Relaxed structures from a DFT study of the reaction Al(CH3)2Cl* → Al(CH3)2* + Cl* on Al-terminated Al3Ti(110) precovered with 3.6 CH3CH(CH3)O per nm²

They can include metastable forms and reference structures, such as a clean host or a free molecule. Learned potentials proposed many of the starting structures, and made any amorphous part.

A slab (Al66C15H35O5Ti18), relaxed in rev-vdW-DF2 with the first 48 atoms held:
139
Lattice="10.842 0 0 -2.7105 12.9145 0 0 0 27.5" pbc="T T F"
Al 1.355 2.152 6
Al 4.066 2.152 6
Al 6.776 2.152 6
Al 9.487 2.152 6
Al -1.355 6.457 6
Al 1.355 6.457 6
Al 4.066 6.457 6
Al 6.776 6.457 6
Al -1.355 10.762 6
Al 1.355 10.762 6
Al 4.066 10.762 6
Al 6.776 10.762 6
Al 0 0 7.355
Ti 2.711 0 7.355
Al 5.421 0 7.355
Ti 8.132 0 7.355
Ti 0 4.305 7.355
Al 2.71 4.305 7.355
Ti 5.421 4.305 7.355
Al 8.132 4.305 7.355
Al 0 8.61 7.355
Ti 2.711 8.61 7.355
Al 5.421 8.61 7.355
Ti 8.131 8.61 7.355
Al 1.355 2.152 8.71
Al 4.066 2.152 8.71
Al 6.776 2.152 8.71
Al 9.487 2.152 8.71
Al -1.355 6.457 8.71
Al 1.355 6.457 8.71
Al 4.066 6.457 8.71
Al 6.776 6.457 8.71
Al -1.355 10.762 8.71
Al 1.355 10.762 8.71
Al 4.066 10.762 8.71
Al 6.776 10.762 8.71
Ti 0 0 10.066
Al 2.711 0 10.066
Ti 5.421 0 10.066
Al 8.132 0 10.066
Al 0 4.305 10.066
Ti 2.71 4.305 10.066
Al 5.421 4.305 10.066
Ti 8.132 4.305 10.066
Ti 0 8.61 10.066
Al 2.711 8.61 10.066
Ti 5.421 8.61 10.066
Al 8.131 8.61 10.066
Al 9.504 2.145 11.391
Al 1.338 2.153 11.405
Al 4.049 2.16 11.392
Al 6.782 6.449 11.411
Al -1.35 6.458 11.41
Al 1.342 6.466 11.409
Al 4.053 6.454 11.415
Al 4.071 10.746 11.425
Al 6.777 10.741 11.417
Al -1.341 10.757 11.416
Al 1.352 10.761 11.423
Al 6.778 2.151 11.471
Ti 2.723 0.019 12.701
Ti 8.143 0.005 12.731
Ti -0.004 4.316 12.689
Ti 5.406 4.312 12.785
Al 0 8.606 12.832
Ti 2.712 8.601 12.754
Ti 8.126 8.596 12.761
Al 5.418 8.572 12.853
Al -2.692 12.891 12.91
Al 5.439 0.022 13.029
Al 8.135 4.24 13.035
Al 2.683 4.306 12.993
Al 4.071 2.165 14.02
Al 1.436 2.097 14.065
Al 9.463 2.058 14.058
Al 1.385 6.49 14.114
Al 4.064 6.469 14.069
Al 6.767 6.457 14.063
Al 9.452 6.479 14.106
Al -1.4 10.671 14.099
Al 1.406 10.672 14.1
Al 4.061 10.742 14.123
Al 6.78 10.729 14.119
Al 6.775 2.119 14.381
O 0.033 2.272 15.319
O -0.008 6.465 15.432
O 0 10.87 15.395
O 5.42 10.557 15.457
H -0.037 12.885 15.917
H 5.413 8.559 16.039
O 6.914 2.116 16.144
H -0.605 3.917 16.394
H 1.89 3.951 16.363
C -0.011 11.908 16.439
H 5.916 4.601 16.487
C 5.412 9.555 16.528
C -0.049 2.983 16.599
H 2.15 11.963 16.619
H 1.345 8.43 16.717
H -1.206 8.566 16.66
H 3.26 9.613 16.707
H 7.562 9.6 16.735
H -2.168 11.874 16.674
H 4.95 2.34 16.771
C -0.026 6.772 16.863
H 8.663 7.091 16.907
H 2.148 6.862 17.002
C 5.993 2.53 17.133
C 1.352 3.313 17.083
H 9.012 1.887 17.166
H 1.937 2.391 17.235
C -1.249 7.605 17.196
C 1.264 7.471 17.252
C 4.148 9.722 17.346
C -1.259 11.751 17.283
C 1.261 11.811 17.253
C 6.126 4.027 17.403
H -0.092 5.8 17.384
C 6.666 9.716 17.361
C 10.006 2.125 17.573
H 7.155 4.257 17.728
H 1.336 10.83 17.747
H 10.545 1.189 17.783
H 4.127 10.715 17.821
H 6.687 10.71 17.835
H -1.284 10.761 17.765
H 1.302 3.845 18.047
H 1.266 12.594 18.026
H 6.699 8.947 18.149
H 4.099 8.952 18.131
H -1.272 12.519 18.071
H 6.21 0.632 18.161
H 5.426 4.356 18.19
H 1.276 7.669 18.335
H -1.288 7.804 18.279
C 6.215 1.705 18.4
H 9.868 2.669 18.522
H 7.19 1.951 18.847
H 5.431 1.908 19.148
